Simulation summary

r²SCAN+rVV10 run on Sn2Zn2As3P (No. 1) finished: cell volume per atom = 24 Å³ per atom
DFT (r2SCAN) run on CrTa2O7 (I-4m2) finished: cell volume per atom = 13 Å³ per atom
DFT (r2SCAN) run on YIn3N4 (P3m1) finished: cell volume per atom = 16 Å³ per atom
r²SCANh run on Tc4Li3ON7 (No. 186) finished: cell volume per atom = 10 Å³ per atom
DFT (r2SCAN) run on Rh2MgCu3O6 (No. 12) finished: cell volume per atom = 11 Å³ per atom
DFT (r2SCAN) run on Zr9C8Sb2 (No. 166) finished: cell volume per atom = 16 Å³ per atom
DFT (r2SCAN) run on ScLaSr3N4 (No. 14) finished: cell volume per atom = 19 Å³ per atom
r²SCAN+U run on TiLa3O6 (No. 2) finished: cell volume per atom = 15 Å³ per atom
r²SCAN+rVV10 run on BiPdCo2 (No. 26) finished: cell volume per atom = 16 Å³ per atom
DFT (r2SCAN) run on ScTi5N6 (C2/m) finished: cell volume per atom = 10 Å³ per atom
DFT (r2SCAN) run on Ca5CAs2 (P21/c) finished: cell volume per atom = 26 Å³ per atom
r²SCAN+rVV10 run on Au2Cu2O3 (No. 141) finished: cell volume per atom = 13 Å³ per atom